Calculated properties

Compound  Case  Theory  no. of gauche bonds in tails [per cell]  Average number of molecule–surface bonds [per molecule]  Mean d(Si_mol–O_surf) [Å]
OH-covered (0001) face of α-Al$_2$O$_3$ bearing 15.3 bridging OH groups per square nanometre  ordered monolayer of the aminosilane C12H29NSi (O-H* + R-SiMe2(NMe2) → O-SiMe2R* + HNMe2, R = octyl), 3.41 molecules/nm², 2 per cell  rev-vdW-DF2  0  1  1.67